First-principles data

crystal & symmetry & functional & remark & result \\
\hline
BaCu$_{2}$LiP$_{2}$ & P$\bar{3}$m1 & r²SCAN & - & g(E$_{F}$) 0.41 per eV per atom \\
AgCl$_{6}$Pu & R$\bar{3}$ & r2SCAN+rVV10 shifted to the HSE06 gap & - & calculated excess of the optical onset over the energy gap 0.14 eV; direct absorption onset at α = 10 μm⁻¹ 1.23 eV; direct optical absorption coefficient α at λ = 589 nm 7.9 per μm; ideal solar cell efficiency η (thickness L = 0.5 μm, direct absorption) 27.8 % \\
C$_{28}$H$_{22}$N$_{2}$Nd$_{2}$O$_{18}$ & P$\bar{1}$ & r2SCAN+rVV10 & 4f levels left out & band gap pressure coefficient -3.1 meV/GPa; calculated V(dE_g/dV) 0.08 eV; calculated direct-gap volume deformation potential a$_{V}$ -0.14 eV; bulk modulus 25.7 GPa \\
CoFeKO$_{8}$P$_{2}$ & P2$_{1}$/c & r2SCAN+U & - & 300 K effective density of valence-band states N$_{V}$ 6.4e+20 per cm³; spacing between the uppermost valence band and the next one of like spin 0.00 eV; energy separation between the spin-up and spin-down valence-band maxima 0.31 eV \\
GaNaO$_{5}$U & C2/c & r²SCAN & - & avg. Bader charge (Na) 0.91 e; avg. Bader charge (Ga) 1.96 e; avg. Bader charge (U) 3.05 e; avg. Bader charge (O) -1.18 e \\
Nb$_{2}$PRbSe$_{10}$ & Pc & r²SCAN & - & r²SCAN bandgap excluding SOC 1.13 eV \\
Ac2ZnFeO6 & C2/m & r2SCAN+U & - & V$_{zz}$ at the Zn nucleus 0.25 ×10²¹ V/m²; η$_{Q}$(Zn) 0.54; unsigned quadrupole coupling constant (QCC) of Zn 0.751 MHz; highest NQR transition frequency for Zn 0.214 MHz; V$_{zz}$ at the Fe nucleus 0.23 ×10²¹ V/m²; η$_{Q}$(Fe) 0.42 \\
ZrCrAl6 & P4/mmm & r²SCAN & - & net magnetic moment μ 0.31 μ_B/atom \\